Hf–SiGe(001) interface / r²SCAN with HSE06 band edges / n-type barrier height 0.254 eV / p-type barrier height 0.781 eV
P63/mmc La(0001) on Pnma YScO3(110) / r²SCAN+rVV10 with HSE06 band edges (remark: this method failed a lab check: a barrier's change between two metals on one substrate) / n-type barrier height 1.86 eV / p-type barrier height 4.45 eV
hexagonal Mg(0001)/rhombohedral RbLaS₂(0001) contact, coincidence cell 2 / r²SCAN+rVV10 with HSE06 band edges (remark: this method failed a lab check: a barrier's change between two metals on one substrate) / n-type barrier height 3.07 eV / p-type barrier height 0.361 eV
I4/mmm WSi2(001) on F-43m BN(100) / r²SCAN+rVV10 with HSE06 band edges (remark: this method failed a lab check: a barrier's change between two metals on one substrate) / n-type barrier height 3.96 eV / p-type barrier height 1.83 eV
R$\bar{3}$m RbSmS$_2$(0001) contacted by Fm$\bar{3}$m Co(111) / r²SCAN+rVV10 with HSE06 band edges (remark: this method failed a lab check: a barrier's change between two metals on one substrate; 4f levels left out) / n-type barrier height 2.87 eV / p-type barrier height 0.222 eV
Fm-3m Pt(100) on P63cm GdInO3(10-10) / r²SCAN+rVV10 with HSE06 band edges (remark: this method failed a lab check: a barrier's change between two metals on one substrate; 4f levels left out) / n-type barrier height 1.29 eV / p-type barrier height 2.25 eV
IrSi on SiGe(110) / r²SCAN with HSE06 band edges / n-type barrier height 0.784 eV / p-type barrier height 0.250 eV
P$\bar{3}$m1 Ge$_2$Sb$_2$Te$_5$(0001) contacted by P6$_3$/mcm Ti$_5$Si$_3$(0001) / r²SCAN+rVV10 with HSE06 band edges (remark: this method failed a lab check: a barrier's change between two metals on one substrate) / n-type barrier height 0.0367 eV / p-type barrier height 0.296 eV
I4/mmm Ba$_2$HfS$_4$(001) contacted by Fm$\bar{3}$m NiSi$_2$(110) / r²SCAN+rVV10 with HSE06 band edges (remark: this method failed a lab check: a barrier's change between two metals on one substrate) / n-type barrier height -0.189 eV / p-type barrier height 1.81 eV
P4$_2$/mnm RuIn$_3$(101) contacted by P6$_3$/mmc Re(0001) / r²SCAN+rVV10 with HSE06 band edges (remark: this method failed a lab check: a barrier's change between two metals on one substrate) / n-type barrier height 0.274 eV / p-type barrier height 0.286 eV
Al(111) on rock salt-structured LiF(110) / r²SCAN+rVV10 with HSE06 band edges / n-type barrier height 4.52 eV
ZrSe$_2$ monolayer/Ti$_3$C$_2$Cl$_2$ / r²SCAN+rVV10 with HSE06 band edges (remark: this method failed a lab check: a barrier's change between two contacts, against spectra) / n-type barrier height 0.222 eV / p-type barrier height 0.820 eV
GaN channel with an a-Tb$_{0.9}$Hf$_{0.1}$O$_{1.55}$ dielectric / r²SCAN with hybrid band edges (remark: a learned potential made the glass; this method failed a lab check: barrier for electrons; 4f levels left out) / conduction band offset (CBO, the insulator relative to the semiconductor) 1.20 eV
Pd(001) on spinel-structured MgAl$_2$O$_4$(001) / r²SCAN+rVV10 with HSE06 band edges / n-type barrier height 3.80 eV
P-3m1 PtTe2(0001) on Fm-3m GeTe(111) / r²SCAN+rVV10 with HSE06 band edges (remark: this method failed a lab check: a barrier's change between two metals on one substrate) / n-type barrier height 0.327 eV / p-type barrier height -0.0452 eV
P6$_3$mc CdS(11$\bar{2}$0) contacted by Imm2 Cu$_2$GeTe$_3$(010) / r²SCAN+rVV10 with HSE06 band edges (remark: this method failed a lab check: a barrier's change between two metals on one substrate) / n-type barrier height 0.397 eV / p-type barrier height 1.79 eV
I4/mmm CaO$_2$(001) contacted by Pm$\bar{3}$m AuZn(110) / r²SCAN+rVV10 with HSE06 band edges (remark: this method failed a lab check: a barrier's change between two metals on one substrate) / n-type barrier height 2.70 eV / p-type barrier height 2.41 eV
P$\bar{3}$m1 ZrSe$_2$(0001) contacted by Fm$\bar{3}$m Al(111) / r²SCAN+rVV10 with HSE06 band edges (remark: this method failed a lab check: a barrier's change between two metals on one substrate) / n-type barrier height 0.151 eV / p-type barrier height 0.694 eV
F$\bar{4}$3m ScPdSb(110) contacted by Im$\bar{3}$m Li(110) / r²SCAN+rVV10 with HSE06 band edges (remark: this method failed a lab check: a barrier's change between two metals on one substrate) / n-type barrier height 0.404 eV / p-type barrier height -0.00368 eV
Pnma LaInO$_3$(100) contacted by Fm$\bar{3}$m Co$_2$MnGe(110) / r²SCAN+rVV10 with HSE06 band edges (remark: this method failed a lab check: a barrier's change between two metals on one substrate) / n-type barrier height 1.01 eV / p-type barrier height 3.34 eV
R$\bar{3}$c TeO$_3$(01$\bar{1}$2) contacted by I4/mmm TiAl$_3$(112) / r²SCAN+rVV10 with HSE06 band edges (remark: this method failed a lab check: a barrier's change between two metals on one substrate) / n-type barrier height -0.255 eV / p-type barrier height 3.40 eV
P$\bar{3}$m1 Ge$_2$Sb$_2$Te$_5$(0001) contacted by Pbcn W$_2$C(101) / r²SCAN+rVV10 with HSE06 band edges (remark: this method failed a lab check: a barrier's change between two metals on one substrate) / n-type barrier height 0.359 eV / p-type barrier height -0.0261 eV
Pnma SnSe(100) contacted by R$\bar{3}$m Ti$_5$Al$_2$C$_3$(0001) / r²SCAN+rVV10 with HSE06 band edges (remark: this method failed a lab check: a barrier's change between two metals on one substrate) / n-type barrier height 0.384 eV / p-type barrier height 0.599 eV
Pt(111) on SnO2-ended BaSnO3(001) (cubic perovskite structure) / r²SCAN+rVV10 with HSE06 band edges / n-type barrier height 0.637 eV
F$\bar{4}$3m InAs(110) contacted by Pnma TiSi(001) / r²SCAN+rVV10 with HSE06 band edges (remark: this method failed a lab check: a barrier's change between two metals on one substrate) / n-type barrier height -0.382 eV / p-type barrier height 0.672 eV
InSe monolayer/PdTe$_2$ / r²SCAN+rVV10 with HSE06 band edges (remark: this method failed a lab check: a barrier's change between two contacts, against spectra) / n-type barrier height 0.665 eV / p-type barrier height 1.75 eV
P$\bar{4}$3m Cu$_3$VS$_4$(110) contacted by Imm2 Cu$_2$SnTe$_3$(010) / r²SCAN+rVV10 with HSE06 band edges (remark: this method failed a lab check: a barrier's change between two metals on one substrate) / n-type barrier height 1.17 eV / p-type barrier height 0.827 eV
Pn$\bar{3}$m SiC$_2$N$_4$(100) contacted by C2/m TaAs$_2$(20$\bar{1}$) / r²SCAN+rVV10 with HSE06 band edges (remark: this method failed a lab check: a barrier's change between two metals on one substrate) / n-type barrier height 3.55 eV / p-type barrier height 2.01 eV
amorphous Al0.8Ho0.2O1.5 on GaN / r²SCAN with hybrid band edges (remark: a learned potential made the glass; this method failed a lab check: barrier for electrons; 4f levels left out) / conduction band offset (CBO, the insulator relative to the semiconductor) 2.41 eV
Fm$\bar{3}$m CsH(100) contacted by Im$\bar{3}$m Mo(100) / r²SCAN+rVV10 with HSE06 band edges (remark: this method failed a lab check: a barrier's change between two metals on one substrate) / n-type barrier height 0.185 eV / p-type barrier height 3.04 eV
Fm-3m Cu(111) on P42/mnm MgTa2O6(100) / r²SCAN+rVV10 with HSE06 band edges (remark: this method failed a lab check: a barrier's change between two metals on one substrate) / n-type barrier height 0.524 eV / p-type barrier height 3.92 eV
Cu(111) on CaWO4(112) (scheelite structure) / r²SCAN+rVV10 with HSE06 band edges / n-type barrier height 1.28 eV